Computed values

With PET-OMat-S (machine-learned potential), we obtain for Cu2TiSTe2 (C2/m, no. 12) an atomic volume of 22.2 Å³ per atom.

Calculations on ordered MgLaCuSi1.5Ge0.5 (C2, no. 5) with PBEsol yield an atomic volume of 18.8 Å³ per atom.

With optB86b-vdW, we obtain for AuLi2Zn (F-43m, no. 216) an atomic volume of 14.7 Å³ per atom.

With MACE-MPA-0 (machine-learned potential), we obtain for Sc2Co2MnCuGe4 (C222, no. 21) an atomic volume of 15.4 Å³ per atom.

With OFR2, we obtain for NiCu3Ga2 (P-3m1) an atomic volume of 12.4 Å³ per atom.

With r²SCAN+SOC, we obtain for TaV3 (Fm-3m, no. 225) an atomic volume of 14.5 Å³ per atom.

Calculations on ordered NaCd0.5Zn0.5F3 (Fm-3m, no. 225) with PET-MAD-S 1.6 (machine-learned potential) yield an atomic volume of 14.4 Å³ per atom.

With PBEsol, we obtain for MoRh2Zn (P4/mmm, no. 123) an atomic volume of 13.7 Å³ per atom.

With PBEsol, we obtain for Pd5Sn7 (I4mm, no. 107) (-3% uniaxial strain along [100]) an atomic volume of 20.5 Å³ per atom.

Calculations on Ni5Si (Cmmm, no. 65) with PBEsol yield an atomic volume of 10.4 Å³ per atom.

Calculations on BaNi3Cu2 (P6/mmm) with MACE-MPA-0 (machine-learned potential) yield an atomic volume of 16.0 Å³ per atom.

Calculations on Cu2HgPbS4 (I-42m, no. 121) (-1% biaxial strain in the (001) plane) with PET-OMat-S (machine-learned potential) yield an atomic volume of 22.6 Å³ per atom.

With optB88-vdW, we obtain for half-Heusler TiCoAs an atomic volume of 14.8 Å³ per atom.

Calculations on CaCuAsN (P4/nmm) with r²SCAN+SOC yield an atomic volume of 15.7 Å³ per atom.

Calculations on Na3AuSe2 (R-3c, no. 167) with WC yield an atomic volume of 25.9 Å³ per atom.

Calculations on ordered Zn0.4Cd0.6S0.6Te0.4 (R3m, no. 160) with PET-OMat-S (machine-learned potential) yield an atomic volume of 27.5 Å³ per atom.